trigonal InSnS3 [P-31m, No. 162] was studied in r2SCAN+rVV10, where its hydrogenic donor ionization energy ED equals 18.4 meV, its effective Bohr radius of a hydrogenic donor equals 31.9 Å and its static relative permittivity εr screening a point charge equals 12.4. Within DFT-r2SCAN, monoclinic MgAlO(PO4) [P21/c, No. 14] is found to have a bulk modulus B0 of 90 GPa. The (110) surface of Sr6In2O [Fm-3m] was studied in DFT-r2SCAN (remark: on the first side of (110), N next to Sr, H to In and Sr), where its Ea(NH3* dissociation, r2SCAN) equals 0.71 eV, its E_ads(dissociated NH3, adjacent fragments, r2SCAN) equals -1.78 eV and its ETS(NH3 dissociation, r²SCAN) equals -0.017 eV. Within DFT-r2SCAN, cubic ZrC (100) is found to have an electron work function of 4.10 eV. Experimentally, ZrC (Fm-3m) has a work function of 3.94 eV (thermionic emission). Within DFT-HSE06, monoclinic La16Si23CO72 [Cm, No. 8] is found to have a calculated Eg of 5.78 eV. Within HSE06 with spin-orbit coupling where it matters, averaged at 300 K, over all directions, tetragonal CdZnGe2P4 [I-4, No. 82] is found to have an average hole effective mass (HSE06) of 0.49 m_e. Within DFT-r2SCAN, hexagonal InTi4N3 [P63/mmc, No. 194] is found to have a shear modulus of 143 GPa and an elastic modulus (E) of 348 GPa. Within r2SCAN+rVV10, NaPt2Se3 [P63mc] is found to have a magnetic moment per atom of 0.00 μB/atom. orthorhombic VRhP [Pnma, No. 62] was studied in DFT-r2SCAN, where its crystallographic density Dx equals 7.71 g/cc, its E_hull (compound itself excluded from the hull) equals -52 meV per atom and its E_coh per atom equals 5.41 eV atom⁻¹. MgHgZn2Se4 [I-42m] was studied in DFT-r2SCAN, where its shear modulus equals 21 GPa and its elastic modulus (E) equals 57 GPa. Within DFT-r2SCAN, Hf6Pd7Al16 [Fm-3m] is found to have an average volume per atom of 16.1 Å3/atom. Within DFT-r2SCAN, tetragonal BaLa2O2 (103) [I4/mmm, No. 139] is found to have an electron work function of 2.61 eV.